Simulation summary

- SrCu9Al4 (space group I4/mcm), (001) surface plane: r2SCAN meta-GGA (remark: on (001), next to Cu) dissociative adsorption barrier of gas-phase H2 (r2SCAN) 0.16 eV, DFT-r2SCAN reaction barrier for H2 dissociation from the adsorbed molecular precursor 0.24 eV, transition-state energy ETS for dissociative adsorption of H2 (r²SCAN) 0.16 eV, r2SCAN energy of H2 fragments coadsorbed on neighboring sites -0.76 eV